DFT results

At the r2SCAN meta-GGA level, AlHo2Si2 (Immm, #71) shows an elastic shear modulus of 66 GPa and a modulus of elasticity of 162 GPa.
At the RPBE level, the (001) surface of Ca2NiIn8 (P4/mmm) (remark: relaxed again to a volume 9% larger than its try's) shows a H adsorption energy (RPBE) of 0.24 eV.
According to r2SCAN meta-GGA, Zr15WO32 (I-42m) has a bulk modulus B_0 of 184 GPa.
According to r2SCAN meta-GGA, a neutral N vacancy in EuHfN2 (R-3m) (N-rich) has an E_form of 3.88 eV.
According to vdW-DF-cx, CdI2-type vanadium ditelluride has a D_calc of 7.03 g cm⁻³, a signed distance to the hull of all other phases (positive above) of 25 meV atom⁻¹ and a DOS(E_F) of 0.66 per eV per atom.
According to the study of doping limits (r²SCAN, against HSE06's band edges), ScMg2SbO6 (R3, #146) has a depth of the n-type pinning level below the bottom of the conduction band of 2.11 eV and a p-type dopability limit above the valence band edge of 2.18 eV.
According to r2SCAN meta-GGA, the (116) Be4Ti surface (I4/mmm, #139) has a workfunction of 3.73 eV.
At the RPBE level, the (131) surface of MnFeB3 (Cmcm) (remark: on (131), next to B and Mn) shows a RPBE dissociative adsorption energy of N2 (adjacent fragments) of -0.24 eV.
At the r2SCAN meta-GGA level, a neutral vacancy on the O sublattice in silver metagermanate (Ag2GeO3) (P2_12_12_1, #19) (O-rich) shows an E_form of 2.12 eV.
At the r2SCAN meta-GGA level, InAg5Ca (Pnma, #62) shows a formation energy per atom of -0.19 eV per atom.
According to r2SCAN meta-GGA, cadmium pyrophosphate (Cd2P2O7) (P-1, #2) has a bulk modulus B_0 of 71 GPa.
At the DD-RSH-CAM with spin-orbit coupling level, CdGeO3 ilmenite (R-3) shows a calculated energy band gap of 4.35 eV.